Calculated properties

PBEsol predicts that the ZrYSe$_{3}$ (010) surface [P2$_{1}$/m] (3.8 Å film) has an ionization potential of 4.41 eV.

LDA gives the Zn$_{2}$Hg$_{2}$CdTe$_{5}$ (010) surface [R3m] (8.9 Å film) an ionization potential of 5.33 eV.

r²SCAN gives a nanosheet of Zr$_{2}$Hf$_{3}$Se$_{10}$ an ionization potential of 5.96 eV.

r²SCAN gives a (010)-oriented slab of Sn$_{2}$SrSe$_{3}$ (about 11 Å thick (on the ordered crystal's own axes), with S for the outermost Se) (remark: doubtful: this method may have relaxed the cell to another structure than the given one) an ionization potential of 4.75 eV.

r²SCAN gives the HgCd$_{2}$S$_{2}$Se (010) surface [Imm2] (6.3 Å film) an ionization potential of 5.77 eV.

LDA gives the SnPb$_{4}$Se$_{2}$Te$_{3}$ (010) surface [Imm2] (9.5 Å film) an ionization potential of 4.81 eV.

WC gives the TlRbO (110) surface [C2/m] (10.6 Å film) an ionization potential of 2.55 eV.

r²SCAN gives the (110) facet of AlNbO$_{4}$ (aluminum orthoniobate) [C2/c] (8.6 Å film) an ionization potential of 6.51 eV.